DFT results

lone ruthenium atom on cobalt (0001) carrying 25% of a monolayer of carbon | RPBE (remark: the added element's arrangement is assumed) | distance to the nearest C atom (at the easiest hop's saddle): 1.83 Å | height above the clean surface's outermost atom (at the easiest hop's saddle): 0.98 Å | Bader charge (at the easiest hop's saddle): 0.19 e | magnitude of its Hirshfeld spin moment (at the easiest hop's saddle): 1.00 μB